{"compound": "In", "space_group": "R-3m", "method": "WC", "DOS near EF (about ±0.2 eV) [states/eV per atom]": 0.417, "Fermi-surface average of vF [10⁵ m/s]": 14.66}
{"compound": "Nb2CN", "space_group": "P3m1", "system": "(11-20) surface, 6.5 Å film", "method": "DFT-PBEsol", "DOS near EF (about ±0.2 eV) [states/eV per atom]": 0.541}
{"compound": "Sn₂CuAu", "space_group": "P312", "system": "(112̄0) surface plane, 3.7 Å thin film", "method": "DFT-PBEsol", "DOS near EF (about ±0.2 eV) [states/eV per atom]": 0.422}
{"compound": "HfTaNbC3", "space_group": "Imm2", "system": "(100) surface, 9.5 Å film", "method": "r2SCAN+SOC", "DOS near EF (about ±0.2 eV) [states/eV per atom]": 0.304}